| Crystal | System | Functional | Remark | Ga 1s BE shift (initial state only) vs. mean Ga BE of the defect-free film [eV] | Initial-state chemical shift of the Ga 1s XPS binding energy from the same atom's defect-free value [eV] |
|---|---|---|---|---|---|
| amorphous InGaZnO4 | Ga atom (bonded to 5 O; 3.74 Å from the defect) at an O vacancy (charge 0; the missing O was bonded to 2 In, 1 Ga and 1 Zn; nearest metals In at 2.0 Å, In at 2.1 Å, Ga at 2.4 Å, Zn at 2.4 Å and In at 3.2 Å) | r²SCAN | not checked against measurements; a learned potential made the glass; with the core hole its sign may differ | 0.30 | -0.05 |
| amorphous Ga2O3 | Ga atom (bonded to 5 O; 3.87 Å from the defect) at interstitial H (charge -1; as a hydroxyl; nearest metals Ga at 2.6 Å, Ga at 2.6 Å, Ga at 2.8 Å, Ga at 2.9 Å and Ga at 3.1 Å) | r²SCAN | not checked against measurements; a learned potential made the glass; metals trap two of the electrons, and in HSE06 such forms are almost never as stable as charge +1; includes a lasting rearrangement of the glass; without the cell's charged background, about 0.2 eV higher per unit of positive charge; with the core hole its sign may differ | 0.10 | 0.07 |